DFT results

amorphous InGaZnO_x (In/Ga/Zn molar ratio 5/1/3), O atom (bonded to 2 In, 1 Ga and 1 Zn; 2.79 Å from the defect) at interstitial H (charge +1; as a hydroxyl; nearest metals Zn at 2.6 Å, In at 2.8 Å, Zn at 2.8 Å, In at 2.9 Å and Ga at 3.0 Å)
functional: r2SCAN meta-GGA
remark: not checked against measurements; a learned potential made the glass; includes a lasting rearrangement of the glass; without the cell's charged background, about 0.2 eV higher per unit of positive charge; with the core hole its sign may differ
initial-state contribution to the O 1s binding energy shift from the average over O atoms in the defect-free film: 0.06 eV
initial-state oxygen 1s core-electron binding energy minus that of the same atom without the defect: -0.02 eV

amorphous Ga-Zn mixed oxide with a molar Ga-to-Zn ratio of 2:1, O atom (bonded to 2 Ga and 1 Zn; 3.30 Å from the defect) at interstitial H (charge +1; as a hydroxyl; nearest metals Ga at 2.4 Å, Zn at 2.5 Å, Ga at 2.7 Å, Ga at 2.8 Å and Zn at 2.8 Å)
functional: r2SCAN meta-GGA
remark: not checked against measurements; a learned potential made the glass; without the cell's charged background, about 0.2 eV higher per unit of positive charge; with the core hole its sign may differ
initial-state contribution to the O 1s binding energy shift from the average over O atoms in the defect-free film: 0.37 eV
initial-state oxygen 1s core-electron binding energy minus that of the same atom without the defect: 0.50 eV

InGaZnO4 (amorphous, low density, 4.75 g/cm³), O atom (bonded to 2 In and 1 Zn; to 2 In, 1 Ga and 1 Zn without the defect; 3.28 Å from the defect) at interstitial H (charge +1; as a hydroxyl; nearest metals In at 2.6 Å, In at 2.6 Å, Zn at 2.8 Å, In at 2.8 Å and Zn at 3.0 Å)
functional: r2SCAN meta-GGA
remark: not checked against measurements; a learned potential made the glass; without the cell's charged background, about 0.2 eV higher per unit of positive charge; with the core hole its sign may differ
initial-state contribution to the O 1s binding energy shift from the average over O atoms in the defect-free film: 0.19 eV
initial-state oxygen 1s core-electron binding energy minus that of the same atom without the defect: -0.42 eV

amorphous InGaZnO_x (In/Ga/Zn molar ratio 3/1/2), O atom (bonded to 1 In, 1 Ga and 1 Zn; to 1 In, 1 Ga and 2 Zn without the defect; 3.10 Å from the defect) at interstitial H (charge +1; as a hydroxyl; nearest metals In at 2.5 Å, Zn at 2.5 Å, Zn at 2.5 Å, Ga at 2.7 Å and Ga at 3.0 Å)
functional: r2SCAN meta-GGA
remark: not checked against measurements; a learned potential made the glass; without the cell's charged background, about 0.2 eV higher per unit of positive charge; with the core hole its sign may differ
initial-state contribution to the O 1s binding energy shift from the average over O atoms in the defect-free film: 0.15 eV
initial-state oxygen 1s core-electron binding energy minus that of the same atom without the defect: -0.28 eV

amorphous InGaZnO_x (In/Ga/Zn molar ratio 2/2/1), O atom (bonded to 1 Ga and 2 Zn; 2.49 Å from the defect) at interstitial H (charge -1; as H on metal; nearest metals Ga at 1.7 Å, Zn at 1.8 Å, Zn at 2.7 Å, Ga at 3.0 Å and Ga at 3.1 Å)
functional: r2SCAN meta-GGA
remark: not checked against measurements; a learned potential made the glass; usually not the lowest form at this charge; without the cell's charged background, about 0.2 eV higher per unit of positive charge; with the core hole its sign may differ
initial-state contribution to the O 1s binding energy shift from the average over O atoms in the defect-free film: -0.57 eV
initial-state oxygen 1s core-electron binding energy minus that of the same atom without the defect: 0.00 eV

amorphous InGaZnO_x (In/Ga/Zn molar ratio 4/2/3), O atom (bonded to 2 In and 2 Ga; 2.98 Å from the defect) at an O vacancy holding one H (charge +1; as H on metal; the missing O was bonded to 3 In and 1 Zn; nearest metals In at 2.1 Å, In at 2.3 Å, Zn at 2.3 Å, In at 2.4 Å and Zn at 3.2 Å)
functional: r2SCAN meta-GGA
remark: not checked against measurements; a learned potential made the glass; without the cell's charged background, about 0.2 eV higher per unit of positive charge; with the core hole its sign may differ
initial-state contribution to the O 1s binding energy shift from the average over O atoms in the defect-free film: 0.04 eV
initial-state oxygen 1s core-electron binding energy minus that of the same atom without the defect: 0.20 eV

amorphous InGaZnO_x (In/Ga/Zn molar ratio 5/1/6), O atom (neighbours Zn at 2.01 Å (which has 5 O), In at 2.12 Å (6 O), In at 2.17 Å (6 O), In at 2.23 Å (5 O); 2.52 Å from the defect) at an O vacancy holding two H (charge 0; as two H on metals; the missing O was bonded to 1 In, 1 Ga and 1 Zn; nearest metals Zn at 1.9 Å, Ga at 1.9 Å, In at 2.3 Å, Zn at 3.4 Å and Zn at 3.5 Å)
functional: r2SCAN meta-GGA
remark: not checked against measurements; a learned potential made the glass; with the core hole its sign may differ
initial-state contribution to the O 1s binding energy shift from the average over O atoms in the defect-free film: -0.29 eV
initial-state oxygen 1s core-electron binding energy minus that of the same atom without the defect: -0.26 eV

amorphous InGaZnO_x (In/Ga/Zn molar ratio 10/1/1), O atom (neighbours In at 2.11 Å (which has 5 O), In at 2.15 Å (5 O), In at 2.18 Å (6 O), In at 2.35 Å (6 O)), quenched structure 4, no defects
functional: r2SCAN meta-GGA
remark: not checked against measurements; a learned potential made the glass
initial-state contribution to the O 1s binding energy shift from the average over O atoms in the defect-free film: -0.40 eV

amorphous InGaZnO_x (In/Ga/Zn molar ratio 2/1/1), O atom (bonded to 2 In and 1 Ga; 2.44 Å from the defect) at an O vacancy holding two H (charge +2; as one H on metal and a hydroxyl; the missing O was bonded to 4 In; nearest metals In at 2.0 Å, In at 2.3 Å, In at 2.4 Å, In at 2.7 Å and In at 3.6 Å)
functional: r2SCAN meta-GGA
remark: not checked against measurements; a learned potential made the glass; without the cell's charged background, about 0.2 eV higher per unit of positive charge; with the core hole its sign may differ
initial-state contribution to the O 1s binding energy shift from the average over O atoms in the defect-free film: 0.07 eV
initial-state oxygen 1s core-electron binding energy minus that of the same atom without the defect: 0.37 eV

amorphous In-Ga oxide (In:Ga = 1:1), O atom (bonded to 1 In and 2 Ga; 3.42 Å from the defect) at interstitial H (charge -1; as a hydroxyl; nearest metals Ga at 2.5 Å, In at 2.7 Å, Ga at 2.8 Å, In at 3.1 Å and Ga at 3.3 Å)
functional: r2SCAN meta-GGA
remark: not checked against measurements; a learned potential made the glass; it may ionize in a larger cell; metals trap two of the electrons, and in HSE06 such forms are almost never as stable as charge +1; includes a lasting rearrangement of the glass; without the cell's charged background, about 0.2 eV higher per unit of positive charge; with the core hole its sign may differ
initial-state contribution to the O 1s binding energy shift from the average over O atoms in the defect-free film: 0.46 eV
initial-state oxygen 1s core-electron binding energy minus that of the same atom without the defect: -0.05 eV

amorphous In-Ga-Zn oxide (In:Ga:Zn = 4:1:1), O atom (bonded to 2 In and 1 Ga; 2.28 Å from the defect) at an O vacancy (charge +2; the missing O was bonded to 2 In, 1 Ga and 1 Zn; nearest metals Ga at 2.3 Å, In at 2.3 Å, In at 2.5 Å, Zn at 2.7 Å and In at 3.6 Å)
functional: r2SCAN meta-GGA
remark: not checked against measurements; a learned potential made the glass; includes a lasting rearrangement of the glass; without the cell's charged background, about 0.2 eV higher per unit of positive charge; with the core hole its sign may differ
initial-state contribution to the O 1s binding energy shift from the average over O atoms in the defect-free film: 0.47 eV
initial-state oxygen 1s core-electron binding energy minus that of the same atom without the defect: 0.40 eV

amorphous In-Zn oxide (In:Zn = 1:5), O atom (bonded to 1 In and 3 Zn; 2.68 Å from the defect) at interstitial H (charge +1; as a hydroxyl; nearest metals Zn at 2.4 Å, Zn at 2.5 Å, Zn at 2.6 Å, Zn at 2.6 Å and Zn at 2.7 Å)
functional: r2SCAN meta-GGA
remark: not checked against measurements; a learned potential made the glass; includes a lasting rearrangement of the glass; without the cell's charged background, about 0.2 eV higher per unit of positive charge; with the core hole its sign may differ
initial-state contribution to the O 1s binding energy shift from the average over O atoms in the defect-free film: -0.58 eV
initial-state oxygen 1s core-electron binding energy minus that of the same atom without the defect: -0.32 eV

amorphous InGaZnO_x (In/Ga/Zn molar ratio 3/2/1), O atom (neighbours Ga at 1.84 Å (which has 4 O), Ga at 2.10 Å (5 O), In at 2.26 Å (5 O), In at 2.43 Å (6 O); 3.83 Å from the defect) at an O vacancy holding one H (charge +1; as H on metal; the missing O was bonded to 2 In and 1 Zn; nearest metals In at 1.9 Å, Zn at 2.3 Å, In at 2.6 Å, Ga at 2.9 Å and Ga at 3.3 Å)
functional: r2SCAN meta-GGA
remark: not checked against measurements; a learned potential made the glass; includes a lasting rearrangement of the glass; without the cell's charged background, about 0.2 eV higher per unit of positive charge; with the core hole its sign may differ
initial-state contribution to the O 1s binding energy shift from the average over O atoms in the defect-free film: 0.35 eV
initial-state oxygen 1s core-electron binding energy minus that of the same atom without the defect: 0.83 eV

amorphous In-Ga mixed oxide with a molar In-to-Ga ratio of 3:1, O atom (bonded to 2 In and 1 Ga; 2.56 Å from the defect) at an O vacancy holding one H (charge +1; as H on metal; the missing O was bonded to 2 In and 2 Ga; nearest metals Ga at 2.0 Å, In at 2.1 Å, Ga at 2.3 Å, In at 2.7 Å and Ga at 3.3 Å)
functional: r2SCAN meta-GGA
remark: not checked against measurements; a learned potential made the glass; without the cell's charged background, about 0.2 eV higher per unit of positive charge; with the core hole its sign may differ
initial-state contribution to the O 1s binding energy shift from the average over O atoms in the defect-free film: 0.26 eV
initial-state oxygen 1s core-electron binding energy minus that of the same atom without the defect: 0.42 eV

amorphous InGaZnO_x (In/Ga/Zn molar ratio 3/1/1), O atom (bonded to 2 In and 1 Ga; to 4 In without the defect; 3.06 Å from the defect) at interstitial H (charge +1; as a hydroxyl; nearest metals In at 2.5 Å, In at 2.8 Å, In at 2.9 Å, In at 3.1 Å and In at 3.1 Å)
functional: r2SCAN meta-GGA
remark: not checked against measurements; a learned potential made the glass; without the cell's charged background, about 0.2 eV higher per unit of positive charge; with the core hole its sign may differ
initial-state contribution to the O 1s binding energy shift from the average over O atoms in the defect-free film: -0.53 eV
initial-state oxygen 1s core-electron binding energy minus that of the same atom without the defect: -0.51 eV

amorphous In-Zn mixed oxide with a molar In-to-Zn ratio of 1:3, O atom (bonded to 3 Zn; 2.72 Å from the defect) at interstitial H (charge +1; as a hydroxyl; nearest metals Zn at 2.3 Å, In at 2.7 Å, Zn at 2.7 Å, Zn at 2.8 Å and In at 2.8 Å)
functional: r2SCAN meta-GGA
remark: not checked against measurements; a learned potential made the glass; without the cell's charged background, about 0.2 eV higher per unit of positive charge; with the core hole its sign may differ
initial-state contribution to the O 1s binding energy shift from the average over O atoms in the defect-free film: -0.58 eV
initial-state oxygen 1s core-electron binding energy minus that of the same atom without the defect: 0.18 eV

amorphous In-Ga mixed oxide with a molar In-to-Ga ratio of 2:1, O atom (bonded to 4 In; 3.23 Å from the defect) at an O vacancy holding one H (charge -1; as H on metal; the missing O was bonded to 2 In and 1 Ga; nearest metals In at 1.8 Å, In at 2.2 Å, Ga at 2.9 Å, Ga at 3.2 Å and Ga at 3.2 Å)
functional: r2SCAN meta-GGA
remark: not checked against measurements; a learned potential made the glass; it may ionize in a larger cell; metals trap two of the electrons, and in HSE06 such forms are almost never as stable as charge +1; without the cell's charged background, about 0.2 eV higher per unit of positive charge; with the core hole its sign may differ
initial-state contribution to the O 1s binding energy shift from the average over O atoms in the defect-free film: -0.11 eV
initial-state oxygen 1s core-electron binding energy minus that of the same atom without the defect: -0.04 eV

In2O3 in the amorphous state, O atom (bonded to 3 In; 3.19 Å from the defect) at interstitial H (charge -1; as a hydroxyl; nearest metals In at 2.7 Å, In at 2.8 Å, In at 2.9 Å, In at 3.0 Å and In at 3.1 Å)
functional: r2SCAN meta-GGA
remark: not checked against measurements; a learned potential made the glass; it may ionize in a larger cell; metals trap two of the electrons, and in HSE06 such forms are almost never as stable as charge +1; without the cell's charged background, about 0.2 eV higher per unit of positive charge; with the core hole its sign may differ
initial-state contribution to the O 1s binding energy shift from the average over O atoms in the defect-free film: -0.20 eV
initial-state oxygen 1s core-electron binding energy minus that of the same atom without the defect: 0.02 eV

amorphous In-Zn oxide (In:Zn = 1:2), O atom (bonded to 1 In and 2 Zn; 2.62 Å from the defect) at interstitial H (charge -1; as H on metal; nearest metals Zn at 1.6 Å, In at 1.9 Å, Zn at 2.7 Å, Zn at 2.8 Å and Zn at 2.8 Å)
functional: r2SCAN meta-GGA
remark: not checked against measurements; a learned potential made the glass; the structure isn't a minimum in HSE06; usually not the lowest form at this charge; without the cell's charged background, about 0.2 eV higher per unit of positive charge; with the core hole its sign may differ
initial-state contribution to the O 1s binding energy shift from the average over O atoms in the defect-free film: 0.00 eV
initial-state oxygen 1s core-electron binding energy minus that of the same atom without the defect: -0.20 eV